First-principles data

RuFe, (110) film, about 8 Å thick, with Rh for the outermost Ru by DFT (PBE) → average DOS within approximately ±0.2 eV of the Fermi level 1.476 states/eV per atom, spin polarization near the Fermi level 12.88 %, largest local spin magnetic moment μ_spin 3.040 μ_B
Mn2Sb (P4/nmm), (100) surface, 7.7 Å film by DFT (PBEsol) (remark: not the ground state; doubtful: the cells may differ in a second way, such as a distortion that only some of them made, so their differences needn't come from the stated change) → average DOS within approximately ±0.2 eV of the Fermi level 0.883 states/eV per atom, spin polarization near the Fermi level -10.23 %, largest local spin magnetic moment μ_spin 3.335 μ_B
(001) intermetallic Rh2Al9 surface (No. 14), 8.6 Å film by DFT (PBEsol) → average DOS within approximately ±0.2 eV of the Fermi level 0.392 states/eV per atom
(110) intermetallic RuFe2Ni surface (No. 123), 6.3 Å film by DFT (r2SCAN) → average DOS within approximately ±0.2 eV of the Fermi level 0.920 states/eV per atom, spin polarization near the Fermi level -10.11 %, largest local spin magnetic moment μ_spin 3.223 μ_B
IrSn2 (Fm-3m), (111) surface, 14.7 Å film by DFT-LDA → average DOS within approximately ±0.2 eV of the Fermi level 0.589 states/eV per atom
tantalum palladium sulfide Ta2PdS6 (No. 12), two-dimensional (2D) nanosheet, 1 layer by DFT (PBEsol) → average DOS within approximately ±0.2 eV of the Fermi level 0.161 states/eV per atom
1T-tantalum disulfide (No. 164), two-dimensional (2D) nanosheet, 1 layer by DFT (r2SCAN) → average DOS within approximately ±0.2 eV of the Fermi level 0.522 states/eV per atom
C54 TiGe2 (Fddd), (100) surface, 6.2 Å film by BLYP → average DOS within approximately ±0.2 eV of the Fermi level 0.857 states/eV per atom